With r2SCAN, we obtain for Sr3SnGe2F18 in R32 a mixing energy relative to SrSnF<sub>6</sub> and SrGeF<sub>6</sub> in the P312 structure of -9.277 meV per atom.